Within DFT-r2SCAN, the recoil ejection of MoO from the surface of Mo(110), with half a layer of O in threefold hollows (2×1), then modified (added F: 7.2 per nm²) (kick along the outward normal to the group MoO as a whole with ligands that it shared with its neighbours, which has 10 Mo-Mo, 1 Mo-F, 1 Mo-O and 2 O-Mo bonds to the surface and whose Mo lies 1.42 Å below the highest atom, 1.12 nm² cell at 0 K) is found to have a Bader charge on the kicked Mo atom before the kick of 0.84 e, an avg. Bader charge (bonded F neighbors, pre-kick) of -0.65 e, an avg. Bader charge (bonded Mo neighbors, pre-kick) of 0.44 e and an avg. Bader charge (bonded O neighbors, pre-kick) of -0.91 e.